compound; case; method; remark; result
zinc-blende GaAs; copper-vacancy pair (Cu_Ga–V_As), charge +1, atom: Ga with 3 As at 2.39 to 2.40 Å, 3.0 Å from the defect; PBEsol ΔSCF on r2SCAN geometries; "such values missed their lab check, which had only other elements; one k-point can split like atoms by about 0.3 eV; less sure, as charge may have moved towards the hole"; Ga 2p binding energy shift with respect to the pristine bulk 0.73 eV
amorphous-phase Ga2O3; "Ga atom (with a share of the trapped electrons; neighbours O at 1.89, 1.91 and 2.00 Å; nearest metal Ga at 2.54 Å; 1.4 Å from the defect) at an O vacancy (charge 0; the missing O was bonded to 3 Ga; nearest metals Ga at 1.4 Å, Ga at 1.7 Å, Ga at 2.3 Å, Ga at 3.0 Å and Ga at 3.6 Å)"; HSE06 ΔSCF on r2SCAN geometries; "not checked against measurements; a learned potential made the glass"; Ga 2p core-level binding energy shift relative to the Ga average in the defect-free film -0.54 eV